Simulation summary

Task: estimate the DFT-r2SCAN result for the 155Gd Mössbauer spectrum of GdYScSbO7 [Imma].
Answer: gadolinium isomer shift δ_IS (rel. to source in SmPd₃ matrix) 0.59 mm/s, Gd quadrupole coupling constant 6.65 mm/s, V_zz(Gd) 15.1 ×10²¹ V/m² and electric field gradient asymmetry η at the gadolinium nucleus 0.99

Q: What does DFT-r2SCAN give for recoil-free γ-ray resonance absorption by gadolinium-155 in monoclinic BiGdO₈Sr₄ [P2/m]?
A: The gadolinium isomer shift δ_IS (rel. to source in SmPd₃ matrix) is 0.46 mm/s, the Gd quadrupole coupling constant is 5.11 mm/s, the V_zz(Gd) is 11.6 ×10²¹ V/m² and the electric field gradient asymmetry η at the gadolinium nucleus is 0.16.

Q: What does DFT-r2SCAN give for the 155Gd Mössbauer spectrum of LaGdO2 [R-3m]?
A: The gadolinium isomer shift δ_IS (rel. to source in SmPd₃ matrix) is 0.60 mm/s, the Gd quadrupole coupling constant is 3.89 mm/s, the V_zz(Gd) is 8.84 ×10²¹ V/m² and the electric field gradient asymmetry η at the gadolinium nucleus is 0.02.

Task: estimate the DFT-r2SCAN result for the 155Gd Mössbauer spectrum of SrGd2PtO5 [P4/mbm].
Answer: gadolinium isomer shift δ_IS (rel. to source in SmPd₃ matrix) 0.54 mm/s, Gd quadrupole coupling constant 3.85 mm/s, V_zz(Gd) 8.74 ×10²¹ V/m² and electric field gradient asymmetry η at the gadolinium nucleus 0.42

Task: estimate the DFT-r2SCAN result for recoil-free γ-ray resonance absorption by gadolinium-155 in rhombohedral BiCa₂GdO₆ [R3].
Answer: gadolinium isomer shift δ_IS (rel. to source in SmPd₃ matrix) 0.46 mm/s, Gd quadrupole coupling constant 2.75 mm/s, V_zz(Gd) 6.26 ×10²¹ V/m² and electric field gradient asymmetry η at the gadolinium nucleus 0.00

Task: estimate the r2SCAN+rVV10 result for the 155Gd Mössbauer spectrum of RbGdCuTe3 [Cmcm].
Answer: gadolinium isomer shift δ_IS (rel. to source in SmPd₃ matrix) 0.51 mm/s, Gd quadrupole coupling constant -1.34 mm/s, V_zz(Gd) -3.04 ×10²¹ V/m² and electric field gradient asymmetry η at the gadolinium nucleus 0.42

Task: estimate the DFT-r2SCAN result for recoil-free γ-ray resonance absorption by gadolinium-155 in cubic GdO₆OsRa₂ [Fm-3m].
Answer: gadolinium isomer shift δ_IS (rel. to source in SmPd₃ matrix) 0.51 mm/s, Gd quadrupole coupling constant -0.07 mm/s, V_zz(Gd) -0.153 ×10²¹ V/m² and electric field gradient asymmetry η at the gadolinium nucleus 0.00

Task: estimate the DFT-r2SCAN result for recoil-free γ-ray resonance absorption by gadolinium-155 in tetragonal Gd₂O₅Pd₂ [P4₂/m].
Answer: gadolinium isomer shift δ_IS (rel. to source in SmPd₃ matrix) 0.57 mm/s, Gd quadrupole coupling constant 1.79 mm/s, V_zz(Gd) 4.07 ×10²¹ V/m² and electric field gradient asymmetry η at the gadolinium nucleus 0.00

Q: What does DFT-r2SCAN give for recoil-free γ-ray resonance absorption by gadolinium-155 in tetragonal CCoGd [P4₂/mmc]?
A: The gadolinium isomer shift δ_IS (rel. to source in SmPd₃ matrix) is 0.38 mm/s, the Gd quadrupole coupling constant is -5.43 mm/s, the V_zz(Gd) is -12.3 ×10²¹ V/m² and the electric field gradient asymmetry η at the gadolinium nucleus is 0.00.

Task: estimate the r2SCAN+rVV10 result for recoil-free γ-ray resonance absorption by gadolinium-155 in orthorhombic GdNO₄ [Aem2].
Answer: gadolinium isomer shift δ_IS (rel. to source in SmPd₃ matrix) 0.55 mm/s, Gd quadrupole coupling constant 4.43 mm/s, V_zz(Gd) 10.1 ×10²¹ V/m² and electric field gradient asymmetry η at the gadolinium nucleus 0.16

Task: estimate the DFT-r2SCAN result for recoil-free γ-ray resonance absorption by gadolinium-155 in tetragonal GdOs₂Si₂ [I4/mmm].
Answer: gadolinium isomer shift δ_IS (rel. to source in SmPd₃ matrix) 0.49 mm/s, Gd quadrupole coupling constant -8.75 mm/s, V_zz(Gd) -19.9 ×10²¹ V/m² and electric field gradient asymmetry η at the gadolinium nucleus 0.00

Task: estimate the r2SCAN+rVV10 result for recoil-free γ-ray resonance absorption by gadolinium-155 in cubic GdSb [Fm-3m].
Answer: gadolinium isomer shift δ_IS (rel. to source in SmPd₃ matrix) 0.56 mm/s, Gd quadrupole coupling constant -0.09 mm/s, V_zz(Gd) -0.195 ×10²¹ V/m² and electric field gradient asymmetry η at the gadolinium nucleus 0.00

Q: What does DFT-r2SCAN give for the 155Gd Mössbauer spectrum of GdCdTiSbO7 [Imma]?
A: The gadolinium isomer shift δ_IS (rel. to source in SmPd₃ matrix) is 0.59 mm/s, the Gd quadrupole coupling constant is -11.05 mm/s, the V_zz(Gd) is -25.1 ×10²¹ V/m² and the electric field gradient asymmetry η at the gadolinium nucleus is 0.40.

Q: What does r2SCAN+rVV10 give for recoil-free γ-ray resonance absorption by gadolinium-155 in tetragonal GdI₂LaO₂ [P4mm]?
A: The gadolinium isomer shift δ_IS (rel. to source in SmPd₃ matrix) is 0.56 mm/s, the Gd quadrupole coupling constant is 8.10 mm/s, the V_zz(Gd) is 18.4 ×10²¹ V/m² and the electric field gradient asymmetry η at the gadolinium nucleus is 0.00.

Task: estimate the DFT-r2SCAN result for recoil-free γ-ray resonance absorption by gadolinium-155 in triclinic FGdO₃Se [P-1].
Answer: gadolinium isomer shift δ_IS (rel. to source in SmPd₃ matrix) 0.56 mm/s, Gd quadrupole coupling constant 1.51 mm/s, V_zz(Gd) 3.44 ×10²¹ V/m² and electric field gradient asymmetry η at the gadolinium nucleus 0.87

Q: What does DFT-r2SCAN give for recoil-free γ-ray resonance absorption by gadolinium-155 in tetragonal F₈GdLiU [I-4]?
A: The gadolinium isomer shift δ_IS (rel. to source in SmPd₃ matrix) is 0.61 mm/s, the Gd quadrupole coupling constant is -0.77 mm/s, the V_zz(Gd) is -1.76 ×10²¹ V/m² and the electric field gradient asymmetry η at the gadolinium nucleus is 0.14.

Q: What does DFT-r2SCAN give for recoil-free γ-ray resonance absorption by gadolinium-155 in hexagonal GdInRh [P-62m]?
A: The gadolinium isomer shift δ_IS (rel. to source in SmPd₃ matrix) is 0.29 mm/s, the Gd quadrupole coupling constant is -1.93 mm/s and the V_zz(Gd) is -4.39 ×10²¹ V/m².

Task: estimate the DFT-r2SCAN result for recoil-free γ-ray resonance absorption by gadolinium-155 in orthorhombic Cu₃GdIn₃Y₂ [Amm2].
Answer: gadolinium isomer shift δ_IS (rel. to source in SmPd₃ matrix) 0.38 mm/s, Gd quadrupole coupling constant -2.09 mm/s, V_zz(Gd) -4.74 ×10²¹ V/m² and electric field gradient asymmetry η at the gadolinium nucleus 0.82

Q: What does DFT-r2SCAN give for the 155Gd Mössbauer spectrum of LiGdSi2 [Pnma]?
A: The gadolinium isomer shift δ_IS (rel. to source in SmPd₃ matrix) is 0.58 mm/s, the Gd quadrupole coupling constant is 5.02 mm/s, the V_zz(Gd) is 11.4 ×10²¹ V/m² and the electric field gradient asymmetry η at the gadolinium nucleus is 0.97.

Task: estimate the DFT-r2SCAN result for recoil-free γ-ray resonance absorption by gadolinium-155 in cubic Al₂Gd₃Ni₆ [Im-3m].
Answer: gadolinium isomer shift δ_IS (rel. to source in SmPd₃ matrix) 0.11 mm/s, Gd quadrupole coupling constant 7.12 mm/s, V_zz(Gd) 16.2 ×10²¹ V/m² and electric field gradient asymmetry η at the gadolinium nucleus 0.00

Task: estimate the DFT-r2SCAN result for recoil-free γ-ray resonance absorption by gadolinium-155 in triclinic GdNa₃O₈P₂ [P-1].
Answer: gadolinium isomer shift δ_IS (rel. to source in SmPd₃ matrix) 0.58 mm/s, Gd quadrupole coupling constant -4.67 mm/s, V_zz(Gd) -10.6 ×10²¹ V/m² and electric field gradient asymmetry η at the gadolinium nucleus 0.88

Q: What does DFT-r2SCAN give for recoil-free γ-ray resonance absorption by gadolinium-155 in trigonal CaF₆GdNa [P3]?
A: The gadolinium isomer shift δ_IS (rel. to source in SmPd₃ matrix) is 0.61 mm/s, the Gd quadrupole coupling constant is -1.06 mm/s, the V_zz(Gd) is -2.41 ×10²¹ V/m² and the electric field gradient asymmetry η at the gadolinium nucleus is 0.00.

Q: What does DFT-r2SCAN give for the 155Gd Mössbauer spectrum of Gd3Mn2C6 [P63/m]?
A: The gadolinium isomer shift δ_IS (rel. to source in SmPd₃ matrix) is 0.53 mm/s, the Gd quadrupole coupling constant is 1.28 mm/s, the V_zz(Gd) is 2.91 ×10²¹ V/m² and the electric field gradient asymmetry η at the gadolinium nucleus is 0.35.

Task: estimate the DFT-r2SCAN result for the 155Gd Mössbauer spectrum of GdY2PdPt2In3 [Amm2].
Answer: gadolinium isomer shift δ_IS (rel. to source in SmPd₃ matrix) 0.35 mm/s, Gd quadrupole coupling constant 3.43 mm/s, V_zz(Gd) 7.80 ×10²¹ V/m² and electric field gradient asymmetry η at the gadolinium nucleus 0.44

Q: What does DFT-r2SCAN give for recoil-free γ-ray resonance absorption by gadolinium-155 in cubic Cu₃Gd₃Sb₄ [I-43d]?
A: The gadolinium isomer shift δ_IS (rel. to source in SmPd₃ matrix) is 0.58 mm/s, the Gd quadrupole coupling constant is 2.95 mm/s, the V_zz(Gd) is 6.69 ×10²¹ V/m² and the electric field gradient asymmetry η at the gadolinium nucleus is 0.01.

Q: What does DFT-r2SCAN give for recoil-free γ-ray resonance absorption by gadolinium-155 in rhombohedral Al₈Eu₃Gd [R3m]?
A: The gadolinium isomer shift δ_IS (rel. to source in SmPd₃ matrix) is 0.41 mm/s, the Gd quadrupole coupling constant is 0.72 mm/s, the V_zz(Gd) is 1.63 ×10²¹ V/m² and the electric field gradient asymmetry η at the gadolinium nucleus is 0.00.

Task: estimate the DFT-r2SCAN result for the 155Gd Mössbauer spectrum of NaGd2RuO6 [P21/c].
Answer: gadolinium isomer shift δ_IS (rel. to source in SmPd₃ matrix) 0.55 mm/s, Gd quadrupole coupling constant -7.97 mm/s, V_zz(Gd) -18.1 ×10²¹ V/m² and electric field gradient asymmetry η at the gadolinium nucleus 0.77

Task: estimate the r2SCAN+rVV10 result for recoil-free γ-ray resonance absorption by gadolinium-155 in orthorhombic ClGdSe [Pmmn].
Answer: gadolinium isomer shift δ_IS (rel. to source in SmPd₃ matrix) 0.54 mm/s, Gd quadrupole coupling constant -2.31 mm/s, V_zz(Gd) -5.24 ×10²¹ V/m² and electric field gradient asymmetry η at the gadolinium nucleus 0.07

Q: What does DFT-r2SCAN give for recoil-free γ-ray resonance absorption by gadolinium-155 in orthorhombic GdRhSi [Pnma]?
A: The gadolinium isomer shift δ_IS (rel. to source in SmPd₃ matrix) is 0.34 mm/s.

Q: What does DFT-r2SCAN give for recoil-free γ-ray resonance absorption by gadolinium-155 in rhombohedral Gd₃O₆Y [R-3]?
A: The gadolinium isomer shift δ_IS (rel. to source in SmPd₃ matrix) is 0.50 mm/s, the Gd quadrupole coupling constant is -7.24 mm/s, the V_zz(Gd) is -16.5 ×10²¹ V/m² and the electric field gradient asymmetry η at the gadolinium nucleus is 0.48.

Q: What does DFT-r2SCAN give for recoil-free γ-ray resonance absorption by gadolinium-155 in tetragonal GdInRh₂ [P4/mmm]?
A: The gadolinium isomer shift δ_IS (rel. to source in SmPd₃ matrix) is 0.06 mm/s, the Gd quadrupole coupling constant is 2.81 mm/s, the V_zz(Gd) is 6.39 ×10²¹ V/m² and the electric field gradient asymmetry η at the gadolinium nucleus is 0.00.

Q: What does DFT-r2SCAN give for recoil-free γ-ray resonance absorption by gadolinium-155 in tetragonal Al₂BGdOs₂ [P4/mmm]?
A: The gadolinium isomer shift δ_IS (rel. to source in SmPd₃ matrix) is 0.58 mm/s, the Gd quadrupole coupling constant is -5.46 mm/s, the V_zz(Gd) is -12.4 ×10²¹ V/m² and the electric field gradient asymmetry η at the gadolinium nucleus is 0.00.